Simulation summary

Formula & Case & Theory & Remark & Shortest bond length Mo-Mo [Å] & Longest bond length Mo-Mo [Å] & Bond length Mo-O (to the adsorbate) [Å] \\
\hline
bare Mo(110) & surface Mo atom (bonded to 10 Mo, and to O of the adsorbate; 0.1 Å above the adsorbate-free surface's top heavy atom) beside intact adsorbed COS, coverage 0.89 per nm² & r2SCAN+rVV10 & partly dissociated, with a bond stretched by over 18%; at best metastable, as a reacted form is lower & 2.61 & 3.22 & 2.13 \\